Computed values

Task: estimate the RPBE on rescaled r2SCAN geometries result for cleavage along a (0001) plane doped with Rh at Ru sites in hexagonal Ru in P6_3/mmc (Rh areal density 3.95 nm⁻², i.e. 1 per 4 in-plane primitive cells, uncharged cell, interlayer spacing 2.13 Å at the cut) (remark: the same calculation in r2SCAN missed its lab check).
Answer: change in the relaxed work of separation per Rh atom (its segregation energy from the crystal to the new surface, negative if it embrittles) -0.35 eV and relative change in the relaxed work of separation (from the pure crystal's) -4.4 %